We ran r²SCANh on Bi<sub>12</sub>In<sub>19</sub>RhO<sub>48</sub> [No. 148] and found that its theoretical least direct gap is 2.97 eV, its theoretical band gap with spin-orbit coupling is 2.84 eV, its density is 7.93 g/cm³ and its energy above competing phases is 99 meV/atom.

We ran HSE on Cu4Mg4NiO9 [Cm] and found that its theoretical least direct gap is 3.40 eV, its density is 5.29 g/cm³ and its energy above competing phases is 28 meV/atom.

We ran r²SCAN on Ca<sub>3</sub>PI<sub>3</sub> [No. 214] and found that its theoretical least direct gap is 2.48 eV.

We ran HSE on ScAl3Te6 [P-31c] and found that its theoretical least direct gap is 2.19 eV and its theoretical band gap with spin-orbit coupling is 1.96 eV.